Computed values

Formula; Space group; Theory; Result
Sc3CSe2; Immm; r²SCAN; "imaginary part of the interband dielectric function at 0.5 eV 9.1; imaginary part of the interband dielectric function at 0.75 eV 1.1; imaginary part of the interband dielectric function at 1 eV 0.22; imaginary part of the interband dielectric function at 1.25 eV 0.22; imaginary part of the interband dielectric function at 1.5 eV 0.39; imaginary part of the interband dielectric function at 2 eV 4.8"
rhombohedral Ba3 In1 Pt8; R3m; r²SCAN; "imaginary part of the interband dielectric function at 3 eV 14; imaginary part of the interband dielectric function at 5 eV 7.6"